hybrid DFT (HSE06) gives Si on B's site in KBOF2 in P21/c (site 4e at 0.35 0.23 0.87) a transition level above valence band (+1/-1) of 5.77 eV and a transition level below conduction band (+1/-1) of 2.34 eV.

hybrid DFT (HSE06) gives N on O's site next to P on Si's site in ZrSiO4 in I41/amd (remark: the host may rearrange around N_O–P_Si(+3)) a binding energy (positive if they attract) (N_O(+2) + P_Si(+1) → N_O–P_Si(+3)) of -0.77 eV.

r²SCAN+rVV10 with HSE06 band edges predicts that a V_Sn center in K3Na2SnP3 in #64 (remark: further charges may be stable) has an emission width at 300 K (electron capture at charge +1) of 0.40 eV.

hybrid DFT (HSE06) predicts that Cr on Y's site in RbYO2 in R-3m has a transition level above valence band (+3/+2) of 0.29 eV, a transition level below conduction band (+3/+2) of 4.88 eV, a transition level above valence band (+2/+1) of 1.02 eV, a transition level below conduction band (+2/+1) of 4.14 eV, a transition level above valence band (+1/0) of 1.47 eV and a transition level below conduction band (+1/0) of 3.69 eV.

DFT (r2SCAN) gives the Cd–Si antisite pair in CdSiP2 in #122 (charge: 0) an energy to exchange two nearby atoms of 2.14 eV.

r²SCAN with HSE06 band edges predicts that a Ti_i center in HfTiO4 in #2 (remark: further charges may be stable) has an emission width at 300 K (hole capture at charge +3) of 0.64 eV.

r²SCAN+rVV10 predicts that a neutral Se vacancy in Ba2SiSe4 in P21/m (site 4f at 0.01 0.51 0.28, Se-rich) has a unrelaxed formation energy of 3.17 eV and a change of net moment of 0.0 μB.

hybrid DFT (HSE06) gives a Li_i center in Li3BS3 in #62 (remark: further charges may be stable) a transition level above valence band (+1/0) of 3.37 eV and a transition level below conduction band (+1/0) of 0.77 eV.

r²SCAN with HSE06 band edges gives Gd on Zn's site in MgZn3S4 in P-43m (remark: further charges may be stable; 4f levels left out) a transition level above valence band (+1/-1) of 3.47 eV and a transition level below conduction band (+1/-1) of 0.10 eV.

r²SCAN with HSE06 band edges predicts that a V_Sr center in SrCa4O5 in #12 has an emission width at 300 K (electron capture at charge -1) of 0.61 eV.

DFT (r2SCAN) gives a (1 1 0) slab of CaScO(BO3) in #62 (terminated by a half layer of O over O, from the bulk band edges) an electron affinity of 0.7 eV.

r²SCAN with HSE06 band edges gives interstitial P in K2LiAlP2 in Ibam (in the growth that favours it most) a formation energy with Fermi level at valence band top (charge +2) of 1.10 eV, a formation energy with Fermi level at valence band top (charge +1) of 1.14 eV, a formation energy with Fermi level at valence band top (charge 0) of 1.97 eV and a formation energy with Fermi level at valence band top (charge -1) of 3.31 eV.

r²SCAN with HSE06 band edges predicts that a V_F center in BaSr2GaO4F in #140 has a unpaired electrons (charge +1) of 0.00, a unpaired electrons (charge 0) of 1 and a unpaired electrons (charge -1) of 0.00.

r²SCAN with HSE06 band edges gives Si on Al's site in BaAl4O7 in Pnma (site 8d at 0.09 0.63 0.29, in the growth that favours it most) (remark: further charges may be stable) a formation energy with Fermi level in mid gap of -1.30 eV.

DFT (r2SCAN) predicts that the Ni3Pt (0 0 1) surface in #47 (terminated by a half layer of Ni over Ni and Ni and, on the other side, terminated by a half layer of Ni over Pt) has a mean surface energy of 2.35 J/m² and a mean tensile surface stress averaged over directions of 2.5 N/m.

hybrid DFT (HSE06) gives N on O's site next to a vacancy of Al in theta-Al2O3 in C2/m (remark: N_O–v_Al(-4) may not be converged; N_O–v_Al can rearrange into a lower defect) a net spin moment (charge -4) of 0 μB.